Calculated properties

Formula, Symmetry, Theory, ΔHf [eV per atom]
TlDyF4, P4/mmm, r2SCAN meta-GGA, -3.61
TiCoB4, Cmmm, DFT (PBE), -0.54
Ta2ReIr, Fm-3m, r2SCAN meta-GGA, -0.39
BiTaO4, I41/a, HSE06+D3, -2.20
Hf3Ir2Si3, Cmcm, DFT (PBE), -0.97
Ca2Sc3Ge2Si2, P21/c, DFT (PBE), -0.73
rhombohedral LaCuO3, -, r2SCAN+rVV10, -2.34
Cs3Sn2Br7, I4/mmm, r2SCAN meta-GGA, -1.47
Cs2CaVI6, Fm-3m, DFT (PBE), -1.23
RhSn4, P4/mmm, r2SCAN meta-GGA, -0.16
SrSnP2Se6, P21, r2SCAN meta-GGA, -0.71
K2CoO3, C2/m, r2SCAN+U, -1.38